ZnO(0001) (wurtzite, hydroxylated, 5.6 bridging OH/nm²), O atom (in C2H7OSn; bonded to H and Sn, and to Zn of the surface; donating an H bond to O) of the adsorbed product of the step O-SnMe3* + H2O → O-SnMe2(OH)* + CH4 (earlier: SnMe4 binds at O-H and loses Me as CH4), surface coverage 0.92 nm⁻² by r2SCAN ΔSCF on r2SCAN+rVV10 geometries (remark: its lab check passed, but had no case like this; the slab has an unscreened polarization field; the product may have lower forms) -> final-state (screening) part of the O 1s shift (relative to the substrate's own line) 0.75 eV